{"compound": "NbCo4Al3", "space_group": "P4/mmm", "method": "DFT-LDA", "density of states within about 0.2 eV of the Fermi energy [states/eV per atom]": 0.403}
{"compound": "CoTiN2", "space_group": "P3m1", "method": "r2SCAN meta-GGA", "density of states within about 0.2 eV of the Fermi energy [states/eV per atom]": 0.443, "average vF [10⁵ m/s]": 3.033}